DFT results

rev-vdW-DF2 predicts that C2H4 adsorbed on Al-terminated θ-CuAl2(001) has a minimum bond length from adsorbed-species carbon to surface aluminum of 2.01 Å, a longest C-H bond length in the adsorbate of 1.11 Å and a C–C bond length in the adsorbate of 1.54 Å.
rev-vdW-DF2 gives CH3N(CH2)CH3 adsorbed on Al-terminated RuAl(100) a minimum bond length from adsorbed-species carbon to surface aluminum of 2.06 Å, a minimum bond length from adsorbed-species nitrogen to surface aluminum of 2.14 Å and a longest C-N bond length in the adsorbate of 1.54 Å.
rev-vdW-DF2 predicts that CHCHCH on Al/Ni-terminated NiAl(110) has a minimum bond length from adsorbed-species carbon to surface aluminum of 1.98 Å, a minimum bond length from adsorbed-species carbon to surface nickel of 2.07 Å, a length of the C–H bond in the adsorbed state of 1.10 Å and a C–C bond length in the adsorbate of 1.43 Å.
rev-vdW-DF2 predicts that HCHO on Al/Sc-terminated Al3Sc(111) has a minimum bond length from adsorbed-species carbon to surface aluminum of 2.14 Å, a minimum bond length from adsorbed-species carbon to surface scandium of 2.40 Å, a minimum bond length from adsorbed-species oxygen to surface aluminum of 1.86 Å, a minimum bond length from adsorbed-species oxygen to surface scandium of 2.12 Å, a longest C-H bond length in the adsorbate of 1.11 Å and a length of the C–O bond in the adsorbed state of 1.46 Å.